First-principles data

compound & system & functional & remark & distance between the attacked Nb and the leaving O [Å] & d(Nb–S) between the attacked atom and the S from the molecule [Å] & S(molecule)–H(transferred) distance [Å] & O···H distance (leaving atom to transferred atom) [Å] \\
\hline
Nb2O5 in non-crystalline form & reaction Nb-O + H2S → Nb-SH + H-O of one molecule with one Nb-O bond, at one 2.01 Å bond picked as typical, with the attacked Nb bonded to 5 O, and the leaving O to 2 Nb at an angle of 141° to the bond, in the product & r²SCAN+rVV10 & a learned potential made the glass; the attacked bond doesn't fully break & 2.25 & 2.40 & 4.16 & 0.97 \\